{"formula": "tetragonal MoNb6Ru (100) surface", "sg": "I4/mmm, No. 139", "case": "film thickness 11.3 Å", "xc": "vdW-DF3-opt1", "computed energy band gap [eV]": 0.0}
{"formula": "fcc copper", "xc": "N12", "density of states N(E) averaged over approximately EF ± 0.4 eV [states/eV per atom]": 0.275}
{"formula": "HfTa3V8", "sg": "P3m1", "xc": "DFT (r2SCAN)", "cell parameter a [Å]": 5.092, "unit cell dimension c [Å]": 8.113}
{"formula": "monoclinic CaGaLiN2", "sg": "P2_1/c, No. 14", "xc": "r2SCAN+rVV10", "computed largest spacing between adjacent energy levels near the Fermi level [eV]": 2.813, "computed E_LUMO − E_HOMO [eV]": 2.813}